Pb2ZrSnO6 (P4mm), -0.75% biaxial strain in the (100) plane
functional: DFT-PBEsol
lattice constant c: 8.232 Å
density: 8.578 g/cm³
mean distance to the nearest neighbour: 2.136 Å
shortest distance from Zr to its first shell of neighbours: 1.999 Å
longest distance from Zr to its first shell of neighbours: 2.166 Å
strain normal to the (100) plane: 0.514 %

hexagonal tungsten trioxide (P6/mmm)
functional: RPBE
remark: doubtful: it includes the strain energy of another functional's geometry
energy relative to the P-421m structure: 41.45 meV/atom

Nb4VCr2N7 (C2/m)
functional: DFT-PBEsol
remark: doubtful
lattice constant a: 9.525 Å
lattice constant b: 4.259 Å
lattice constant c: 6.784 Å
density: 7.618 g/cm³
mean distance to the nearest neighbour: 2.077 Å
β of the conventional cell: 98.32 °

TiMoIr3Co3 (Pm)
functional: MACE-MPA-0 (machine-learned potential)
volume: 13.2 Å³/atom

In2GaP3 (Imm2), +1.5% uniaxial strain along [100], other dimensions held
functional: DFT (LDA)
mean electron mass: 0.06 m_e

PdNiGeSi (Pm)
functional: MS2
density of states within about 0.2 eV of the Fermi level: 0.258 states/eV per atom

WPN3 (Amm2)
functional: PET-OMAD-S (machine-learned potential)
volume: 13.3 Å³/atom

B2 AlPt
functional: LAK
density of states within about 0.2 eV of the Fermi level: 0.307 states/eV per atom
mean Fermi velocity: 10.85 10⁵ m/s